According to HSE06, a Hf atom (bonded to 6 O at 1.92 to 2.24 Å; 2.4 Å from the defect's centre; 2.3 Å into the amorphous HfO2 from the SiO2/HfO2 interface nearest the channel's upper face) at an O vacancy (charge +2; 1.1 Å into the amorphous HfO2 from the SiO2/HfO2 interface nearest the channel's upper face) in a stack of HfO₂/SiO₂/Si(001) (remark: one small model of the interface; includes a wider rearrangement of the stack) has an IAO partial charge on Hf in the ground state of 1.53 e.

According to HSE06, a Hf atom (bonded to 6 O at 2.03 to 2.36 Å; 3.1 Å from the defect's centre; 0.5 Å into the amorphous HfO2 from the interface) at an O vacancy with added N (charge +4; spin moment 1 μB; 0.3 Å into the amorphous In2O3 from the interface) in a stack of a-HfO₂/a-In₂O₃ stack (remark: one small model of the interface; includes a wider rearrangement of the stack; atoms move off their sites) has an IAO partial charge on Hf in the ground state of 1.65 e.